Simulation summary

r2SCAN+rVV10 gives the neutral O vacancy (VO) (next to 3 Fe and 1 Zr) in Fe2ZrO5 (iron zirconium oxide) (No. 63) (48-atom supercell) (remark: doubtful: the moment doesn't fit the electron count, so bands are partly filled on this k-mesh) a net spin magnetization integrated over the cell of 1.764 μB and a largest local magnetic moment (spin contribution) of 3.984 μB.
PBEsol gives the (010) surface of BaMgO2 (Pnma) (6.9 Å film) (remark: doubtful: the cells may differ in a second way, such as a distortion that only some of them made, so their differences needn't come from the stated change) an E_surf of 0.78 J m-2.